Neutral interstitial Cu in tungstenite (tungsten disulfide) (space group P63/mmc) (periodic cell with 24 atoms) was studied in rev-vdW-DF2, where its largest shift of a host atom equals 0.180 Å.

Neutral interstitial H in 4H-germanium (periodic cell with 32 atoms) was studied in DFT (PBE), where its largest shift of a host atom equals 0.446 Å.

Within DFT (PBEsol), a neutral P interstitial in In3P2Sb (space group P3m1) (under +2% of biaxial strain in the (0001) plane ({111} on the underlying cubic axes), 24-atom cell) is found to have a largest shift of a host atom of 2.201 Å.

Within DFT (PBE), a neutral Te interstitial in antifluorite sodium telluride (periodic cell with 24 atoms) is found to have a largest shift of a host atom of 1.222 Å.